DFT results

CdZnSi2Sb3P (space group P1) / r2SCAN meta-GGA / formation energy from the elements -0.1 eV per atom
MgAgGaTe3 (space group Cm) / DFT (PBEsol) / formation energy from the elements -0.4 eV per atom
BaPt3 (space group R-3m) / r2SCAN+SOC / formation energy from the elements -0.7 eV per atom
Hf₃SSe₂Te₃ (space group P3m1) / r2SCAN+D3(BJ) / formation energy from the elements -1.3 eV per atom
ordered Zr₀.₅Ti₀.₅Cl₃ (space group Fm3̄m) / DFT-LDA (remark: not the ground state; doubtful: it includes the strain energy of another functional's geometry) / formation energy from the elements -1.8 eV per atom
OsPd₅ (space group Cmmm) / DFT (PBEsol) / formation energy from the elements 0.2 eV per atom
KBC (space group P6₃/mmc) / PET-OMAD-S (machine-learned potential) / formation energy from the elements 0.2 eV per atom
Ti₆BAs₂ (space group P6̄2m) / HSE06 hybrid DFT / formation energy from the elements -0.9 eV per atom
Hf2MoPd (space group P4/mmm) / HSE06 hybrid DFT / formation energy from the elements -0.5 eV per atom
Mn4Pd4BiSb3 (space group P-43m) / r2SCAN meta-GGA / formation energy from the elements -0.4 eV per atom
TaRuPt₄ (space group F4̄3m) / r2SCAN meta-GGA / formation energy from the elements 0.0 eV per atom
Ba₃As₆N₈O₆ (space group P3̄) / SCAN (remark: doubtful: it includes the strain energy of another functional's geometry) / formation energy from the elements -1.0 eV per atom
Nb4Rh4SbP3 (space group P-43m) / r2SCAN+rVV10 / formation energy from the elements -0.5 eV per atom
Zr₃Ir₂In₃ (space group P6̄2m) / HSE06 hybrid DFT (remark: doubtful: it includes the strain energy of another functional's geometry) / formation energy from the elements -0.8 eV per atom
Ga₅N₂As₃ (space group I4̄m2) / PET-OMat-S (machine-learned potential) / formation energy from the elements -0.2 eV per atom
MgBe₂ZnSe₄ (space group P4̄2m) / r2SCAN meta-GGA / formation energy from the elements -1.0 eV per atom